Simulation summary

amorphous SiO<sub>2</sub> slab terminated with OH at an areal density of 4.1 nm⁻², etch step (*O)SiF3 + H2(g) → *OH + SiHF3(g) (H2 breaking the last Si-O back bond; once the site has reacted with 2 HF), at the silicon atom originally bound to fluorine at 1.56, 1.57 and 1.57 Å and to oxygen at 1.60 Å, with the 1.60 Å bond being cleaved, 1.45 nm² slab model
functional: r2SCAN+rVV10
remark: one patch of a glass that a learned potential made; one site of one small amorphous model; the surface is metastable, as it has a lower form
new O-H bond length in the product: 0.97 Å